We ran r2SCAN on ZnSeO3 in P21/c (at 600 K) and found that its frequency below which heat is carried (50%) is 42 cm-1 and its frequency below which heat is carried (90%) is 207 cm-1.